formula & system & functional & remark & result \\
\hline
F-covered monoclinic HfO$_{2}$($\bar{1}$11), 18.3 F atoms/nm² & ligand transfer F* + Al(CH3)3 → CH3* + AlF(CH3)2, which hands CH3 to a top Hf atom (originally bonded to 5 F and 3 O; already with 1 CH3 in place of as many F), 1.31 nm² surface cell & transition-state theory on rev-vdW-DF2//r2SCAN+rVV10 & r2SCAN+rVV10 missed its lab check on barriers; a higher saddle may lie on the way; a surface atom is also pulled from its site; the products lie above the transition state; the starting surface has a lower form; the surface is metastable, as it has a lower form & log10 of the rate per empty site in s⁻¹ for gas-phase reactant at 1 Torr crossing the barrier at 150 °C -3.2; log10 of the rate per empty site in s⁻¹ for gas-phase reactant at 1 Torr crossing the barrier at 250 °C -2.8; log10 of the rate per empty site in s⁻¹ for gas-phase reactant at 1 Torr crossing the barrier at 350 °C -2.5; log10 of the rate constant (s⁻¹) from the adsorbed state at 150 °C 2.3; log10 of the rate constant (s⁻¹) from the adsorbed state at 250 °C 4.1; log10 of the rate constant (s⁻¹) from the adsorbed state at 350 °C 5.2 \\
Ge(100)-(2×1), with one Br on each dimer atom & etch step (*Ge)2(*GeBr)GeBr + HF(g) → (*Ge)2(*GeBr)GeF + HBr(g) (HF replacing Br), 1.28 nm² cell & transition-state theory on HSE06-D3(BJ)//r2SCAN+rVV10 & r2SCAN+rVV10 missed its lab check on barriers & log10 reaction rate (s⁻¹ per free site, from gas, 1 Torr, 25 °C) -14.7; log10 reaction rate (s⁻¹ per free site, from gas, 1 Torr, 250 °C) -7.1; log10 reaction rate (s⁻¹ per free site, from gas, 1 Torr, 600 °C) -2.9; log10 of the rate constant in s⁻¹ for reaction from the adsorbed state at 25 °C -7.6 \\
clean 2×1-reconstructed Si(001) surface containing rebonded SB steps & reaction Ge2H6(g) → Ge2H5* + H* (dissociative adsorption) at the two atoms of the upper terrace's last dimer (bare Si and bare Si), 4.73 nm² surface cell & transition-state theory on r2SCAN+rVV10 & this method missed its lab check on barriers; the steps were kept buckled, though a level form with spins is lower in some methods & base-10 logarithm of the per-site rate (s⁻¹, per free site) of barrier crossing from the gas at 1 Torr and 400 °C 2.9; base-10 logarithm of the per-site rate (s⁻¹, per free site) of barrier crossing from the gas at 1 Torr and 600 °C 2.6; base-10 logarithm of the per-site rate (s⁻¹, per free site) of barrier crossing from the gas at 1 Torr and 800 °C 2.4; base-10 logarithm of the per-site rate (s⁻¹, per free site) of barrier crossing from the gas at 1 Torr and 1000 °C 2.4; log10 of the rate constant in s⁻¹ from the adsorbed state at 400 °C 8.6; log10 of the rate constant in s⁻¹ from the adsorbed state at 600 °C 9.4 \\
clean AlN(0001)-(2×2) surface with Al adatoms & reaction Si2H6(g) → SiH3* + SiH3* (dissociative adsorption; SiH3 goes to the Al adatom and SiH3 to the Al rest atom) at an adatom and the nearest rest atom (bare Al and bare Al), 1.00 nm² supercell & transition-state theory on rev-vdW-DF2//r2SCAN+rVV10 & r2SCAN+rVV10 missed its lab check on barriers; one fragment hasn't reached its own site; the saddle may be that of another motion & log10 reaction rate (s⁻¹ per free site, from the gas, 1 Torr, 1100 °C) 3.8; log10 reaction rate (s⁻¹ per free site, from the gas, 1 Torr, 1350 °C) 3.5; log10 reaction rate (s⁻¹ per free site, from the gas, 1 Torr, 1600 °C) 3.3; log10 of the rate constant (s⁻¹) for reaction from the adsorbed state at 1100 °C 11.9; log10 of the rate constant (s⁻¹) for reaction from the adsorbed state at 1350 °C 12.0; log10 of the rate constant (s⁻¹) for reaction from the adsorbed state at 1600 °C 12.1 \\
(110) surface of diamond covered with hydrogen except at the reaction site & reaction H(g) + NH2* → NH* + H2(g) (abstraction by a radical) at a surface C atom, neighbouring C site occupied by H, cell area 1.07 nm² & transition-state theory on HSE06-D3(BJ)//r2SCAN+rVV10 with a ωB97M-V cluster correction & r2SCAN+rVV10 missed its lab check on barriers & base-10 logarithm of the per-site rate (s⁻¹, per free site) of barrier crossing from the gas at 1 Torr and 700 °C 3.2; base-10 logarithm of the per-site rate (s⁻¹, per free site) of barrier crossing from the gas at 1 Torr and 900 °C 3.4; base-10 logarithm of the per-site rate (s⁻¹, per free site) of barrier crossing from the gas at 1 Torr and 1100 °C 3.6 \\
InAs(001)-β2(2×4), clean & reaction SiH4(g) → SiH3* + H* (dissociative adsorption; SiH3 goes to the As atom and H to the In atom) at a threefold atom at the trench's edge and the dimer atom that it bears (bare In and bare As), 2.96 nm² surface cell & transition-state theory on r2SCAN+rVV10 & this method missed its lab check on barriers & base-10 logarithm of the per-site rate (s⁻¹, per free site) of barrier crossing from the gas at 1 Torr and 400 °C -3.6; base-10 logarithm of the per-site rate (s⁻¹, per free site) of barrier crossing from the gas at 1 Torr and 550 °C -2.3; base-10 logarithm of the per-site rate (s⁻¹, per free site) of barrier crossing from the gas at 1 Torr and 700 °C -1.4; log10 of the rate constant in s⁻¹ from the adsorbed state at 400 °C 3.1; log10 of the rate constant in s⁻¹ from the adsorbed state at 550 °C 4.7; log10 of the rate constant in s⁻¹ from the adsorbed state at 700 °C 5.8 \\
H/Si$_{0.5}$Ge$_{0.5}$(100)-(2×1) with 1 H on every dimer atom & reaction Si-H* + Si2Cl6 → Si-Si(SiCl3)Cl2* + HCl (ligand exchange on a hydrogen-ended surface; SiCl3 = trichlorosilyl), 1.22 nm² surface cell & transition-state theory on rev-vdW-DF2//r2SCAN+rVV10 & not checked against measurements; one random arrangement of the alloy & base-10 logarithm of the per-site rate (s⁻¹, per free site) of barrier crossing from the gas at 1 Torr and 100 °C -16.2; base-10 logarithm of the per-site rate (s⁻¹, per free site) of barrier crossing from the gas at 1 Torr and 200 °C -12.6; base-10 logarithm of the per-site rate (s⁻¹, per free site) of barrier crossing from the gas at 1 Torr and 300 °C -10.2; base-10 logarithm of the per-site rate (s⁻¹, per free site) of barrier crossing from the gas at 1 Torr and 400 °C -8.5; log10 of the rate constant in s⁻¹ from the adsorbed state at 100 °C -9.0; log10 of the rate constant in s⁻¹ from the adsorbed state at 200 °C -4.3 \\
H/Ge(001)-(2×1), H-covered everywhere but the reaction site & reaction H2O(g) → OH* + H* (dissociative adsorption; OH goes to the Sn atom and H to the Ge atom) at the two atoms of one dimer (bare Ge and bare Sn), 2.56 nm² surface cell & transition-state theory on r2SCAN+rVV10 & this method missed its lab check on barriers & base-10 logarithm of the per-site rate (s⁻¹, per free site) of barrier crossing from the gas at 1 Torr and 300 °C 0.0; base-10 logarithm of the per-site rate (s⁻¹, per free site) of barrier crossing from the gas at 1 Torr and 400 °C 0.4; base-10 logarithm of the per-site rate (s⁻¹, per free site) of barrier crossing from the gas at 1 Torr and 500 °C 0.7; log10 of the rate constant in s⁻¹ from the adsorbed state at 300 °C 5.1; log10 of the rate constant in s⁻¹ from the adsorbed state at 400 °C 6.1; log10 of the rate constant in s⁻¹ from the adsorbed state at 500 °C 6.8 \\
bare MgO(100) & ligand transfer O* + POCl3 → O-POCl2* + Cl*, which hands Cl to a top Mg atom (originally bonded to 5 O), 1.41 nm² cell & transition-state theory on ωB97M-V//r2SCAN+rVV10 & not checked against measurements; a lower path may exist & log10 of the rate per empty site in s⁻¹ for gas-phase reactant at 1 Torr crossing the barrier at 250 °C 3.6; log10 of the rate per empty site in s⁻¹ for gas-phase reactant at 1 Torr crossing the barrier at 350 °C 3.2; log10 k$_{forward}$ (s⁻¹) from the initial state, 150 °C 7.6; log10 k$_{forward}$ (s⁻¹) from the initial state, 250 °C 8.5; log10 k$_{forward}$ (s⁻¹) from the initial state, 350 °C 9.1 \\
NH$_{2}$/NH-terminated a-Si$_{3}$N$_{4}$ (4.3 NH$_{2}$ nm⁻², 4.3 NH nm⁻²) & etch step (*N)Si(OH)3 + H2O(g) → *NH + Si(OH)4(g) (H2O breaking the last Si-N back bond; once the site has reacted with 2 H2O), at the silicon atom originally bound to oxygen at 1.63, 1.64 and 1.64 Å and to nitrogen at 1.71 Å, with the 1.71 Å bond being cleaved, 1.16 nm² slab model & transition-state theory on rev-vdW-DF2//r2SCAN+rVV10 & r2SCAN+rVV10 missed its lab check on barriers; its edge-sharing tetrahedra may be unusually reactive; one patch of a glass that a learned potential made; one site of one small amorphous model; the surface is metastable, as it has a lower form & log10 reaction rate (s⁻¹ per free site, from gas, 1 Torr, 25 °C) -13.8; log10 reaction rate (s⁻¹ per free site, from gas, 1 Torr, 250 °C) -7.0; log10 reaction rate (s⁻¹ per free site, from gas, 1 Torr, 600 °C) -3.3; log10 of the rate constant in s⁻¹ for reaction from the adsorbed state at 25 °C -12.0; log10 of the rate constant in s⁻¹ for reaction from the adsorbed state at 250 °C -1.5; log10 of the rate constant in s⁻¹ for reaction from the adsorbed state at 600 °C 4.2 \\
hydroxylated wz-ZnO ((10$\bar{1}$0)) with surface densities of 3.0 terminal OH, 3.0 bridging OH and 3.0 H$_{2}$O per nm² & reaction O-H* + GaMe3 → O-GaMe2* + CH4 (first ligand exchange), 1.34 nm² surface cell & transition-state theory on HSE06-D3(BJ)//r2SCAN+rVV10 & r2SCAN+rVV10 missed its lab check on barriers & base-10 logarithm of the per-site rate (s⁻¹, per free site) of barrier crossing from the gas at 1 Torr and 100 °C 3.4; base-10 logarithm of the per-site rate (s⁻¹, per free site) of barrier crossing from the gas at 1 Torr and 200 °C 2.7; base-10 logarithm of the per-site rate (s⁻¹, per free site) of barrier crossing from the gas at 1 Torr and 300 °C 2.3; base-10 logarithm of the per-site rate (s⁻¹, per free site) of barrier crossing from the gas at 1 Torr and 400 °C 2.0; log10 of the rate constant in s⁻¹ from the adsorbed state at 100 °C 3.9; log10 of the rate constant in s⁻¹ from the adsorbed state at 200 °C 5.8 \\
unpassivated InP(110) surface & reaction WF6 → WF5* + F* (dissociative adsorption), 1.47 nm² surface cell & transition-state theory on r2SCAN+rVV10 & this method missed its lab check on barriers & base-10 logarithm of the per-site rate (s⁻¹, per free site) of barrier crossing from the gas at 1 Torr and 100 °C 0.2; base-10 logarithm of the per-site rate (s⁻¹, per free site) of barrier crossing from the gas at 1 Torr and 200 °C 0.4; base-10 logarithm of the per-site rate (s⁻¹, per free site) of barrier crossing from the gas at 1 Torr and 300 °C 0.6; base-10 logarithm of the per-site rate (s⁻¹, per free site) of barrier crossing from the gas at 1 Torr and 400 °C 0.8; log10 of the rate constant in s⁻¹ from the adsorbed state at 100 °C 1.1; log10 of the rate constant in s⁻¹ from the adsorbed state at 200 °C 3.6 \\
α-cristobalite SiO$_{2}$(101) surface with 4.9 single silanol groups/nm² & reaction O-H* + POCl3 → O-POCl2* + HCl (first ligand exchange), 1.63 nm² supercell & transition-state theory on rev-vdW-DF2//r2SCAN+rVV10 & r2SCAN+rVV10 missed its lab check on barriers & log10 reaction rate (s⁻¹ per free site, from the gas, 1 Torr, 100 °C) -12.4; log10 reaction rate (s⁻¹ per free site, from the gas, 1 Torr, 200 °C) -9.8; log10 reaction rate (s⁻¹ per free site, from the gas, 1 Torr, 300 °C) -8.1; log10 reaction rate (s⁻¹ per free site, from the gas, 1 Torr, 400 °C) -6.9; log10 of the rate constant (s⁻¹) for reaction from the adsorbed state at 100 °C -7.9; log10 of the rate constant (s⁻¹) for reaction from the adsorbed state at 200 °C -3.8 \\
GaN(10-10), with one NH2 on each top Ga and one H on each top N & reaction NH2* + MeOH → OMe* + NH3 (surface group's replacement), 0.99 nm² cell & transition-state theory on RPBE//r2SCAN+rVV10 & not checked against measurements & log10 reaction rate (s⁻¹ per free site, from the gas, 1 Torr, 100 °C) -14.7; log10 reaction rate (s⁻¹ per free site, from the gas, 1 Torr, 200 °C) -11.4; log10 reaction rate (s⁻¹ per free site, from the gas, 1 Torr, 300 °C) -9.2; log10 reaction rate (s⁻¹ per free site, from the gas, 1 Torr, 400 °C) -7.7 \\
otherwise unpassivated InSb(110) surface & reaction PH3(g) + CH3* → PH2* + CH4(g) (exchange with a surface group; the molecule's H atom bonds to the surface group's C atom, and the rest of the molecule stays on the surface) at a surface In atom, neighbouring Sb site occupied by H, cell area 1.80 nm² & transition-state theory on RPBE//r2SCAN+rVV10 & not checked against measurements & base-10 logarithm of the per-site rate (s⁻¹, per free site) of barrier crossing from the gas at 1 Torr and 300 °C -7.8; base-10 logarithm of the per-site rate (s⁻¹, per free site) of barrier crossing from the gas at 1 Torr and 400 °C -6.4; base-10 logarithm of the per-site rate (s⁻¹, per free site) of barrier crossing from the gas at 1 Torr and 500 °C -5.3 \\
bare NiAl(110) & etch step CHF3(g) → CHF (on 1 Ni) + 2 F (each on 1 Al) (CHF3 breaking its C-F bond), 0.92 nm² cell & transition-state theory on RPBE//r2SCAN+rVV10 & not checked against measurements; its electronic state is in doubt & log10 of the rate per empty site in s⁻¹ for gas-phase reactant at 1 Torr crossing the barrier at 25 °C -17.8; log10 of the rate per empty site in s⁻¹ for gas-phase reactant at 1 Torr crossing the barrier at 250 °C -8.5; log10 of the rate per empty site in s⁻¹ for gas-phase reactant at 1 Torr crossing the barrier at 600 °C -3.2 \\
amorphous Si$_{2}$N$_{2}$O terminated with 1.7 NH$_{2}$, 3.4 OH and 3.4 NH groups per nm² & etch step (*NH)2(*O)SiF + HCl(g) → (*NH)2SiClF + *OH (HCl breaking the Si-O back bond), site: Si, initial bonds (Å): F 1.59, O 1.64, N 1.69, N 1.71, bond broken: 1.64 Å, cell area: 1.18 nm² & transition-state theory on r2SCAN+rVV10 & this method missed its lab check on barriers; a higher saddle may lie on the way; its edge-sharing tetrahedra may be unusually reactive; one patch of a glass that a learned potential made; one site of one small amorphous model; the surface is metastable, as it has a lower form & log10 reaction rate (s⁻¹ per free site, from gas, 1 Torr, 250 °C) -8.1; log10 reaction rate (s⁻¹ per free site, from gas, 1 Torr, 600 °C) -3.8 \\
hydroxylated anatase TiO$_{2}$(001) surface with a terminal OH density of 4.7 nm⁻² & reaction OH* + phenol → OPh* + H2O (surface group's replacement), 1.28 nm² surface cell & transition-state theory on rev-vdW-DF2//r2SCAN+rVV10 & not checked against measurements; the products lie above the transition state & base-10 logarithm of the per-site rate (s⁻¹, per free site) of barrier crossing from the gas at 1 Torr and 100 °C 2.6; base-10 logarithm of the per-site rate (s⁻¹, per free site) of barrier crossing from the gas at 1 Torr and 200 °C 2.1; base-10 logarithm of the per-site rate (s⁻¹, per free site) of barrier crossing from the gas at 1 Torr and 300 °C 1.7; base-10 logarithm of the per-site rate (s⁻¹, per free site) of barrier crossing from the gas at 1 Torr and 400 °C 1.5; log10 of the rate constant in s⁻¹ from the adsorbed state at 100 °C 5.3; log10 of the rate constant in s⁻¹ from the adsorbed state at 200 °C 6.8 \\
InN(0001) with co-adsorbed H on surrounding sites & reaction GaCl(g) + NH2* → NH(GaHCl)* (insertion in a surface bond) at a surface In atom, three-quarters of the surface atoms H-terminated, an adjacent In among them, A = 1.30 nm² per cell & transition-state theory on r2SCAN+rVV10 & not checked against measurements; other bonds change too; the surface rearranged as it relaxed & base-10 logarithm of the per-site rate (s⁻¹, per free site) of barrier crossing from the gas at 1 Torr and 400 °C -3.8; base-10 logarithm of the per-site rate (s⁻¹, per free site) of barrier crossing from the gas at 1 Torr and 550 °C -2.7; base-10 logarithm of the per-site rate (s⁻¹, per free site) of barrier crossing from the gas at 1 Torr and 700 °C -1.8 \\
clean (111) surface of Pd & reaction NH3 → NH2* + H* (dissociative adsorption), 1.05 nm² surface cell & transition-state theory on r2SCAN+rVV10 & this method missed its lab check on barriers; r2SCAN+rVV10's magnetism here may be an artefact & base-10 logarithm of the per-site rate (s⁻¹, per free site) of barrier crossing from the gas at 1 Torr and 300 °C -0.6; base-10 logarithm of the per-site rate (s⁻¹, per free site) of barrier crossing from the gas at 1 Torr and 400 °C 0.0; log10 of the rate constant in s⁻¹ from the adsorbed state at 100 °C -5.6; log10 of the rate constant in s⁻¹ from the adsorbed state at 200 °C -1.7; log10 of the rate constant in s⁻¹ from the adsorbed state at 300 °C 0.9; log10 of the rate constant in s⁻¹ from the adsorbed state at 400 °C 2.7 \\
H-terminated 2×1 surface of 3C-SiC(001) & reaction NH3(g) + H* → NH2* + H2(g) (exchange with a surface group; the two bonds swap partners) at a surface Si atom, 1.52 nm² surface cell & transition-state theory on ωB97M-V//r2SCAN+rVV10 & not checked against measurements & base-10 logarithm of the per-site rate (s⁻¹, per free site) of barrier crossing from the gas at 1 Torr and 1100 °C -3.5; base-10 logarithm of the per-site rate (s⁻¹, per free site) of barrier crossing from the gas at 1 Torr and 1350 °C -2.6; base-10 logarithm of the per-site rate (s⁻¹, per free site) of barrier crossing from the gas at 1 Torr and 1600 °C -1.9 \\
fluorinated α-phase Al$_{2}$O$_{3}$(0001) with 10.2 F per square nanometre & ligand transfer F* + SiBr4 → Br* + SiFBr3, which hands Br to a top Al atom (originally bonded to 2 O and 2 F), 1.37 nm² surface cell & transition-state theory on HSE06-D3(BJ)//r2SCAN+rVV10 & r2SCAN+rVV10 missed its lab check on barriers; the starting site has a lower form & log10 of the rate per empty site in s⁻¹ for gas-phase reactant at 1 Torr crossing the barrier at 150 °C -1.2; log10 of the rate per empty site in s⁻¹ for gas-phase reactant at 1 Torr crossing the barrier at 250 °C -1.0; log10 of the rate per empty site in s⁻¹ for gas-phase reactant at 1 Torr crossing the barrier at 350 °C -0.8; log10 of the rate constant (s⁻¹) from the adsorbed state at 150 °C 5.7; log10 of the rate constant (s⁻¹) from the adsorbed state at 250 °C 6.9; log10 of the rate constant (s⁻¹) from the adsorbed state at 350 °C 7.7 \\
adsorbate-free AlSb(110) & reaction H2O(g) → OH* + H* (dissociative adsorption; OH goes to the Al atom and H to the Sb atom) at two bonded surface atoms (bare Al and bare Sb), 1.61 nm² surface cell & transition-state theory on rev-vdW-DF2//r2SCAN+rVV10 & r2SCAN+rVV10 missed its lab check on barriers & base-10 logarithm of the per-site rate (s⁻¹, per free site) of barrier crossing from the gas at 1 Torr and 400 °C 3.6; base-10 logarithm of the per-site rate (s⁻¹, per free site) of barrier crossing from the gas at 1 Torr and 550 °C 3.4; base-10 logarithm of the per-site rate (s⁻¹, per free site) of barrier crossing from the gas at 1 Torr and 700 °C 3.4; log10 of the rate constant in s⁻¹ from the adsorbed state at 400 °C 6.7; log10 of the rate constant in s⁻¹ from the adsorbed state at 550 °C 7.9; log10 of the rate constant in s⁻¹ from the adsorbed state at 700 °C 8.7 \\